Calculations on one H2O molecule in bond-switching model of amorphous SiO₂ at normal density (one amorphous cell, at its Si8O8 ring bottleneck, nearest atom 2.4 Å from the center in the gas-free matrix, minimum penetrant–matrix distance H–O 1.85 Å) with r2SCAN+rVV10 (remark: not checked against measurements; the glass is a bond-switching model) yield a gas permeation barrier, taken as the maximum insertion energy along the easiest path through the glass with respect to the free gas of -0.03 eV, an activation energy for diffusion, from the most stable site to the top of the easiest path through the glass of 0.53 eV and a permeation-barrier zero-point correction ΔE_ZPE of 0.09 eV.